Calculated properties

crystal, system, method, remark, result
a-InGaZnO₄ at a low density of 5.53 g/cm³, "O atom (of a hydroxyl; neighbours In at 2.08 Å (which has 4 O), In at 2.15 Å (5 O); H at 0.981 Å; 0.98 Å from the defect) at an O vacancy holding two H (charge +2; as one H on metal and a hydroxyl; the missing O was bonded to 4 In; nearest metals In at 2.3 Å, In at 2.3 Å, In at 2.3 Å, In at 2.6 Å and Ga at 3.6 Å)", LAK ΔSCF on r2SCAN geometries, "a learned potential made the glass; without the cell's charged background, about 0.2 eV higher per unit of positive charge", ΔEB(O 1s) with respect to the pristine-film O average 1.21 eV
α-cristobalite SiO₂(101) surface with 4.9 single silanol groups per nm², "O atom (in C6H15HfO3; bonded to C and Hf; one of 2 alike) of the adsorbed product of the step O-Hf(OiPr)3* + H2O → O-Hf(OH)(OiPr)2* + iPrOH (earlier: Hf(OiPr)4 monomer binds at O-H and loses OiPr as iPrOH), coverage = 0.61/nm2", r2SCAN ΔSCF on r2SCAN+rVV10 geometries, not checked against measurements; the product may have lower forms, core-level O 1s binding-energy shift (relative to O bonded to C and Hf in gaseous Hf(OiPr)4) 0.43 eV; initial-state part of the O 1s shift (relative to O bonded to C and Hf in gaseous Hf(OiPr)4) 0.94 eV; final-state (screening) part of the O 1s shift (relative to O bonded to C and Hf in gaseous Hf(OiPr)4) -0.51 eV